Simulation summary

Compound & Space group & Theory & E_f [eV/atom] \\
\hline
CaMn2SnO6 & R3 & hybrid DFT (HSE06) & -2.04 \\
KBPO4F & Cc & DFT (r2SCAN) & -2.67 \\
Mo2NiB2 (molybdenum nickel boride) & Immm & DFT (r2SCAN) & -0.50 \\
ZrCu2P2 & P-3m1 & DFT-PBEsol & -0.73 \\
Pd3B & Pnma & DFT (r2SCAN) & -0.27 \\
CsVOF3 & Pbam & DFT (r2SCAN) & -3.09 \\
Ca4N2BrF & R-3m & DFT (r2SCAN) & -1.94 \\
La3SbTe2 & Immm & DFT (r2SCAN) & -1.77 \\